Calculated properties

* second transition state in the aqueous cleavage of the Ge-O bond of Ge(GeH3)2(OH)-OGeH3 (a cluster model of germanium's native oxide) by H2O2 (keeping its O-O bond), 3 further explicit waters, etchant at 1 mol/L, associative path; at this point: H transfer: B3LYP-D4/C-PCM Ge-O distance (bond to the leaving group) 1.928 Å, magnitude of the imaginary frequency 588 cm-1
* intermediate (INT) along the aqueous-phase pathway for Ge–O bond breaking by the OH⁻ anion in the Ge(OGeH3)(OH)2-OGeH3 cluster model of GeO2, 3 further explicit waters, etchant at 1 mol/L, associative path; at this point: adduct: B3LYP-D4/C-PCM Ge-O distance (bond to the leaving group) 1.826 Å
* TS3 (aq.) of Ge-O bond hydrolysis in cluster Ge(OH)3-OGe(OH)3 modelling GeO2 by neutral water, 2 further explicit waters, in pure water, associative path; at this point: Ge-O breaks and 2 H transfers: B3LYP-D4/C-PCM Ge-O distance (bond to the leaving group) 1.942 Å, magnitude of the imaginary frequency 548 cm-1
* second transition state in the aqueous cleavage of the Ge-O bond of Ge(OH)3-OSiH3 (a cluster model of SiGe's oxide) by H3PO4, 2 further explicit waters, etchant at 1 mol/L, associative path; at this point: H transfer: B3LYP-D4/C-PCM Ge-O distance (bond to the leaving group) 1.954 Å, magnitude of the imaginary frequency 441 cm-1
* third stable intermediate on the aqueous HCl pathway for Ge-O bond breaking in Ge(OH)-OGeOH as a cluster model of GeO, 3 further explicit waters, etchant at 1 mol/L, its parts already together, associative path; at this point: adduct: B3LYP-D4/C-PCM Ge-O distance (bond to the leaving group) 2.044 Å
* first intermediate in the aqueous cleavage of the Ge-O bond of Ge(OH)2F-OSiH3 (a cluster model of SiGe's oxide) by OH⁻, 3 further explicit waters, etchant at 1 mol/L, associative path; at this point: adduct: B3LYP-D4/C-PCM Ge-O distance (bond to the leaving group) 1.799 Å
* the second intermediate in the aqueous cleavage of the Ge-O bond of Ge(OH)3-OSiH3 (a cluster model of SiGe's oxide) by water, 4 further explicit waters, in pure water, associative path; at this point: adduct: B3LYP-D4/C-PCM Ge-O distance (bond to the leaving group) 1.893 Å